formula; theory; remark; log10 k_HPL at 100 °C (k in cm³/molecule/s); log10 k_HPL at 200 °C (k in cm³/molecule/s); log10 k_HPL at 300 °C (k in cm³/molecule/s); log10 k_HPL at 400 °C (k in cm³/molecule/s)
gas-phase protolysis MoH2Cp2 + HCOOH → MoH(HCOO)Cp2 + H2; transition-state theory with Eckart tunneling on ωB97M-V//ωB97X-D3(BJ); this method missed its lab check on rates; -33.2; -29.1; -26.4; -24.5
the gas-phase protolysis MoCp(CO)2(NO) + HCl → MoCl(CO)2(NO) + CpH; transition-state theory with Eckart tunneling on r²SCAN-D4//ωB97X-D3(BJ); the same calculation in ωB97M-V missed its lab check on rates; -26.7; -24.0; -22.2; -20.9
protolytic elimination of HBr from MoO₂Br₂ + HI to form MoO₂BrI in the gas phase; transition-state theory with Eckart tunneling on PW6B95-D3(BJ)//ωB97X-D3(BJ); the same calculation in ωB97M-V missed its lab check on rates; -21.0; -19.4; -18.3; -17.5
ligand redistribution MoF₆(g) + Al(C₂H₅)₃(g) → Mo(C₂H₅)F₅(g) + Al(C₂H₅)₂F(g); transition-state theory with Eckart tunneling on PBE0-D3(BJ)//ωB97X-D3(BJ); not checked against measurements; -14.8; -14.9; -14.9; -14.9